Calculated properties

SnPbNaSbO6 (space group R3, no. 146) by r2SCAN meta-GGA → high-frequency dielectric constant ε∞ (r2SCAN) 4.69
Mg4GeTe5 (space group R-3m, no. 166) by r2SCAN+rVV10 → incompressibility 52 GPa
Ni11O12 (space group P-3m1, no. 164) by r2SCAN+U → incompressibility 196 GPa
HgSr2Ge(110) (space group Fm-3m, no. 225) by r2SCAN meta-GGA → E_surf 0.64 J/m²
Re2Mo4PbSe2S6 (space group P-1, no. 2) by HSE06 hybrid DFT → computed bandgap 1.54 eV
GeSiB39As39 (space group Pmm2), (031) surface by r2SCAN meta-GGA (remark: may be polar) → E_surf 1.98 J/m²
Li2Ca5Sc4O10 (space group R-3m) by r2SCAN meta-GGA → photon-energy span of the optically clear window above the lowest-lying plasmon mode 0.00 eV, width of the photon-energy range with indefinite permittivity 0.01 eV, chroma 41, L* colour parameter 42, a* (+ red, − green) 25, CIELAB b* 32
CuAsTeSe (space group Pmc2_1, no. 26) by r2SCAN+rVV10 → formation enthalpy -0.09 eV atom⁻¹
IrNb6Si (space group P-4m2, no. 115) by r2SCAN meta-GGA → net spin moment 0.00 μB per atom
Li2BeSiO4 (space group I-4), (112) surface by r2SCAN meta-GGA (remark: may be polar) → E_surf 3.13 J/m²
Al2RuTc4Mo3 (space group P4/mmm, no. 123) by DFT (PBEsol) → modulus of rigidity (G) 122 GPa, elastic modulus 316 GPa
ScC (space group R-3c, no. 167) by DFT (PBEsol) → atomic volume 12.6 Å³ per atom